DFT results

LuYO₃ (R3c, rhombohedral) by DFT-PBE (remark: doubtful) → m_h* (harmonic average over directions) 2.027 m₀
WMo (Cmme), +2% biaxial strain in the (100) plane by DFT-r2SCAN → a 3.116 angstrom, lattice parameter b 4.570 angstrom, lattice parameter c 9.128 angstrom, calculated density 14.30 g/cm^3, ⟨d_NN⟩ 2.762 angstrom, smallest first-neighbour distance of molybdenum 2.761 angstrom
SnSi₂Ge₃ (I4̄m2, tetragonal) by DFT-PBE → wavenumber of the lowest-lying optical phonon at the Brillouin zone centre (negative if imaginary) 59.77 cm⁻¹
K₂TeBrF₆ (Fm3̄m, cubic), pressurized to 2 GPa by DFT-r2SCAN → density of states within about 0.2 eV of the Fermi energy 0.340 states/eV per atom
Al₅ScN₆ (C2/m, monoclinic), ε_[010] = +1%, uniaxial by DFT-PBEsol → longest Sc bond length in the first coordination shell 2.151 angstrom, average Poisson strain -0.167 %
Co₂Mn₂N (Cmmm, orthorhombic), shear strain of +1.5% between the [010] and [100] directions by DFT-PBE → net magnetization 1.4 μB/atom
TiSnO (P3m1) by DFT-PBEsol → mean atomic volume 19 A^3/atom
Nb₂ZrTi₃N₆ (P3m1, trigonal) by PET-OMat-S (machine-learned potential) → G_H 129.0 GPa, VRH Young's modulus 332.7 GPa, C11 416.6 GPa, C12 155.2 GPa, C13 209.8 GPa, C33 394.8 GPa
AlCuCoTi (P4mm, tetragonal), -0.8% equibiaxial strain in (001) by vdW-DF-cx → density of states within about 0.2 eV of the Fermi energy 0.678 states/eV per atom, avg. Fermi velocity v_F 3.068 10⁵ m/s
SnTiI8 (P2) by PET-OMAD-S+D3(BJ) (machine-learned potential) (remark: without LO-TO splitting) → highest phonon wavenumber at q = 0 (without LO–TO splitting) 260 cm⁻¹
NbAs (niobium monoarsenide) (I4₁md, tetragonal), -1.2% equibiaxial strain in (001) by DFT-PBEsol → energy difference ΔE with respect to the unstrained lattice 4.276 meV atom⁻¹, mean in-plane stress (negative in compression) -3.571 GPa
TiZrBa₂O₆ (P4mm, tetragonal), ε_[100] = +1%, uniaxial by PET-MAD-S 1.6 (machine-learned potential) (remark: without LO-TO splitting) → highest phonon wavenumber at q = 0 (without LO–TO splitting) 730 cm⁻¹
BiHgLi₂ (F4̄3m, cubic) by r2SCAN+SOC → ΔH_f -0.3 eV/atom
ScCuAsCl, 2D sheet by DFT-PBE → density of states within about 0.2 eV of the Fermi energy 0.988 states/eV per atom
L12 Ag3Au (Pm-3m) by DFT-PBEsol (remark: doubtful) → avg. Fermi velocity v_F 10.47 10⁵ m/s
PtPd₂Fe (Pmmm, orthorhombic) by DFT-PBEsol → density of states within about 0.2 eV of the Fermi energy 0.974 states/eV per atom, avg. Fermi velocity v_F 3.184 10⁵ m/s, spin polarization near E_F -31.23 %, maximum site-projected spin moment 3.107 μ_B
Mo₂WTa₂ (Fmmm, orthorhombic), ε_[001] = -0.8%, uniaxial by DFT-PBEsol → mean atomic volume 16 A^3/atom
Al₄CuRh (I422, tetragonal), ε_[001] = +1.2%, uniaxial by DFT-PBEsol → average Poisson strain -0.335 %
InGa2AlO6 (R3), +1.5% uniaxial strain along [1-100] by DFT-PBEsol → average electron effective mass 0.24 m₀
Mo₃WS₈ (Pmm2, orthorhombic) by DFT-PBEsol (remark: doubtful: it includes the strain energy of another functional's geometry) → ΔH_f -1.0 eV/atom
CoAgSn2 (Pmn21) by DFT-PBEsol → density of states within about 0.2 eV of the Fermi energy 0.584 states/eV per atom
Sn2GeMgO4, sheet, +1.6% uniaxial strain along a shortest lattice vector by DFT-PBE (remark: doubtful) → conduction band minimum below the vacuum level 2.1 eV
InAlO3 (P63/mmc), -1% biaxial strain in the (0001) plane by DFT-PBEsol → m_h* (harmonic average over directions) 1.529 m₀, energy difference ΔE with respect to the unstrained lattice 2.350 meV atom⁻¹, mean in-plane stress (negative in compression) -3.475 GPa
Cd2TiMnO6 (P4/mmm) by DFT-PBE → mean atomic volume 11 A^3/atom